Computed values

At the r²SCAN+rVV10 level, orthorhombic VSe5 (Cmcm, #63) shows a formation energy of -0.42 eV per atom.
According to r²SCAN+rVV10, rhombohedral NaGeP (R3m, #160) has a formation energy of -0.36 eV per atom.